DFT results

When Ag2PdSn (#11) (strained +1.5% in shear between [010] and [100]) is calculated with r2SCAN meta-GGA, the average nearest-neighbour interatomic distance is 2.809 Å, the smallest first-neighbour distance of palladium is 2.767 Å and the longest Pd–neighbour distance in the first coordination sphere is 3.061 Å.

We ran DFT (PBEsol) on RbFeI3 (#194) (up-up-down-down magnetic structure) and found that its average nearest-neighbour interatomic distance is 3.016 Å.

When Sb8SeS5 (#12) (at the lattice parameters of Bi8SeS5) is calculated with r2SCAN+D3(BJ), the average nearest-neighbour interatomic distance is 2.815 Å and the average of the 6 shortest interatomic distances from the Sb site is 3.080 Å.

When Hf4CN3 (#65) (at the lattice parameters of Ti4CN3) is calculated with r2SCAN meta-GGA, the average nearest-neighbour interatomic distance is 2.127 Å and the average of the 6 shortest interatomic distances from the Hf site is 2.131 Å.

We ran r2SCAN meta-GGA on Cu2CdGeSe2Te2 (#42) (uniaxial [100] strain of -2.4%, laterally clamped) and found that its average nearest-neighbour interatomic distance is 2.479 Å, its smallest first-neighbour distance of tellurium is 2.537 Å and its longest Te–neighbour distance in the first coordination sphere is 2.795 Å.

When In3AlNAs3 (P3m1) (+2.4% biaxial strain in the (0001) plane, other dimensions held) is calculated with r2SCAN meta-GGA, the average nearest-neighbour interatomic distance is 2.434 Å, the smallest first-neighbour distance of indium is 2.173 Å and the longest In–neighbour distance in the first coordination sphere is 2.683 Å.

We ran HSE06+D3 on C2H6Cd (#14) (strained +6.75% in shear between [010] and [100]) and found that its average nearest-neighbour interatomic distance is 1.207 Å, its smallest first-neighbour distance of cadmium is 2.125 Å and its longest Cd–neighbour distance in the first coordination sphere is 2.137 Å.

When Ag2CdSnTeS2Se (#8) (uniaxial [010] strain of +2.4%, laterally clamped) is calculated with HSE06 hybrid DFT, the average nearest-neighbour interatomic distance is 2.556 Å, the smallest first-neighbour distance of sulfur is 2.451 Å and the longest S–neighbour distance in the first coordination sphere is 2.646 Å.

When Sn3S2Se (#15) (at the lattice parameters of Pb3S2Se) is calculated with DFT (PBEsol), the average nearest-neighbour interatomic distance is 2.909 Å and the average of the 6 shortest interatomic distances from the Sn site is 2.987 Å.

When Hf2ZrSe3Te3 (#156) (at the lattice parameters of Hf2TiSe3Te3) is calculated with r2SCAN+D3(BJ), the average nearest-neighbour interatomic distance is 2.752 Å and the average of the 6 shortest interatomic distances from the Zr site is 2.869 Å.

We ran r2SCAN+D3(BJ) on In2S2Te (#160) (uniaxial [0001] strain of -2.25%, laterally clamped) and found that its average nearest-neighbour interatomic distance is 2.708 Å, its smallest first-neighbour distance of tellurium is 2.815 Å and its longest Te–neighbour distance in the first coordination sphere is 2.815 Å.

We ran HSE06 hybrid DFT on wurtzite-derived Mg2PN3 (uniaxial [001] strain of +1.5%, laterally clamped) and found that its average nearest-neighbour interatomic distance is 1.778 Å, its smallest first-neighbour distance of magnesium is 2.074 Å and its longest Mg–neighbour distance in the first coordination sphere is 2.136 Å.

We ran r2SCAN meta-GGA on a sheet of NbWTe4 (uniaxial strain of +2% in the sheet plane, transverse to the shortest primitive vector, no Poisson relaxation) and found that its average nearest-neighbour interatomic distance is 2.752 Å, its separation of the outermost nuclei along the surface normal is 3.742 Å, its smallest first-neighbour distance of niobium is 2.785 Å and its longest Nb–neighbour distance in the first coordination sphere is 2.846 Å.

When GaAl2P3 (#156) (uniaxial [0001] strain of +1.6%, laterally clamped) is calculated with r2SCAN meta-GGA, the average nearest-neighbour interatomic distance is 2.375 Å, the smallest first-neighbour distance of phosphorus is 2.373 Å and the longest P–neighbour distance in the first coordination sphere is 2.396 Å.

We ran r2SCAN meta-GGA on BaRu2Ga5 (#71) and found that its average nearest-neighbour interatomic distance is 2.571 Å, its lattice parameter a is 4.297 Å, its lattice constant b is 7.121 Å, its lattice parameter c is 10.97 Å and its average of the 7 shortest interatomic distances from the Ru site is 2.505 Å.

We ran r2SCAN meta-GGA on PbCdS2 (#156) (at the lattice parameters of PbCdSe2) and found that its average nearest-neighbour interatomic distance is 2.700 Å and its mean first-shell distance at the S site is 2.721 Å.

When Co2NiPd (#129) (at the lattice parameters of Co2PtPd) is calculated with DFT (PBEsol), the average nearest-neighbour interatomic distance is 2.541 Å and the average of the 12 shortest interatomic distances from the Ni site is 2.582 Å.

We ran r2SCAN meta-GGA on Ni2AuSn (F-43m) (on the lattice of Ni2CuSn) and found that its average nearest-neighbour interatomic distance is 2.569 Å and its average of the 8 shortest interatomic distances from the Au site is 2.569 Å.

When TiMo5NiPt (Pmm2) (on the lattice of TiTa5NiPt) is calculated with r2SCAN meta-GGA, the average nearest-neighbour interatomic distance is 2.569 Å and the average of the 14 shortest interatomic distances from the Mo site is 2.959 Å.

When LaSb2 (Cmmm) (on the lattice of LaBi2) is calculated with DFT (PBEsol), the average nearest-neighbour interatomic distance is 3.215 Å and the mean first-shell distance at the Sb site is 3.487 Å.

When kyanite (Al2SiO5) (#2) (uniaxial [010] strain of +3%, laterally clamped) is calculated with HSE06 hybrid DFT, the average nearest-neighbour interatomic distance is 1.721 Å, the smallest first-neighbour distance of aluminum is 1.819 Å and the longest Al–neighbour distance in the first coordination sphere is 2.031 Å.

When Mn2Co5Pt (#99) (biaxially strained by +3% in the (110) plane, cell otherwise fixed) is calculated with DFT (PBEsol), the average nearest-neighbour interatomic distance is 2.466 Å, the smallest first-neighbour distance of manganese is 2.466 Å and the longest Mn–neighbour distance in the first coordination sphere is 3.098 Å.

When MnPt7 (I4/mmm) (+1.5% uniaxial strain along [110], other dimensions held) is calculated with DFT (PBEsol), the average nearest-neighbour interatomic distance is 2.733 Å, the smallest first-neighbour distance of manganese is 2.726 Å and the longest Mn–neighbour distance in the first coordination sphere is 2.792 Å.

When CrMo4Ni (P3m1) (on the lattice of WMo4Ni) is calculated with DFT (PBEsol), the average nearest-neighbour interatomic distance is 2.705 Å and the average of the 12 shortest interatomic distances from the Cr site is 2.739 Å.